crystal  space group  system  theory  result
trigonal ZrTe2  No. 164  I_{Te} center, under +1% of biaxial strain in the (0001) plane, 5.56% I  PBE+D3(BJ)  DOS near E_F (about ±0.4 eV) 0.357 states/eV per atom
orthorhombic CoNi3Si8  No. 69  -  DFT-PBE  DOS near E_F (about ±0.4 eV) 0.208 states/eV per atom
orthorhombic HfPtSi2  No. 31  Va_{Pt}^{×} center, 32-atom cell  DFT-PBEsol  DOS near E_F (about ±0.4 eV) 0.352 states/eV per atom
tetragonal Nb2W3  No. 139  W_{Nb}^{×} center, 25-atom cell  DFT-PBEsol  DOS near E_F (about ±0.4 eV) 0.506 states/eV per atom
face-centered cubic Ru  -  Fe_{Ru} center, 1 in 27  DFT-PBEsol  DOS near E_F (about ±0.4 eV) 1.034 states/eV per atom; spin polarization near the Fermi level -2.09 %; total magnetization of the cell 1.26 μ_B; largest local magnetic moment (spin contribution) 1.833 μ_B
cubic CoRu3  No. 221  -  WC  DOS near E_F (about ±0.4 eV) 1.175 states/eV per atom
In4As3N  P-43m  -  DFT-PBE  DOS near E_F (about ±0.4 eV) 0.138 states/eV per atom; maximum phonon frequency at Γ (simulation cell) 386.8 cm-1; mixing energy relative to InAs and InN in the F-43m structure 125.8 meV/atom
TiMoS4  P-6m2  In substituting for Ti, 1 in 4  r2SCAN+D3(BJ)  DOS near E_F (about ±0.4 eV) 0.188 states/eV per atom
trigonal SnPtSSe3  No. 156  -  optB88-vdW  DOS near E_F (about ±0.4 eV) 0.175 states/eV per atom
LiBC5  Amm2  neutral C vacancy (site 1 of 3), 28-atom cell  DFT-PBE  DOS near E_F (about ±0.4 eV) 0.098 states/eV per atom
tetragonal RuNi2AgAl4  No. 123  -  DFT-PBEsol  DOS near E_F (about ±0.4 eV) 0.440 states/eV per atom
tetragonal LaYCu2Sb4  No. 99  Va_{La}^{×} center, 32-atom cell  DFT-r2SCAN  DOS near E_F (about ±0.4 eV) 0.335 states/eV per atom